DFT results

Ni2Si (dinickel silicide) (space group Pnma), Sc impurity, element-rich limits at μ_i = μ_i(pure element) or where a vacancy formation energy reaches zero, other compounds neglected / r²SCAN (remark: this method missed its lab check) / activation energy for Ni-vacancy-mediated diffusion at equilibrium under Ni-rich conditions, referenced to the most stable site 4.15 eV / activation energy for Ni-vacancy-mediated diffusion at equilibrium under Si-rich conditions, referenced to the most stable site 1.93 eV